| Crystal | Space group | System | Theory | Result |
|---|---|---|---|---|
| BiMg3Al5Te9 | P1 | Br at the Te position (Br_{Te}) | the study of a defect in HSE06 (with r2SCAN+rVV10's lattice and size correction) | Br donor level below the conduction band minimum (HSE06) 0.62 eV; acceptor transition level of the defect above the valence band maximum (HSE06) 1.94 eV; distance of the deepest charge transition level from the closer band edge, calculated with HSE06 0.62 eV |
| La3YTe6 | R3 | Br at the Te position (Br_{Te}) | the study of a defect in HSE06 (with r2SCAN+rVV10's lattice and size correction) | Br donor level below the conduction band minimum (HSE06) 0.09 eV; distance of the deepest charge transition level from the closer band edge, calculated with HSE06 0.09 eV |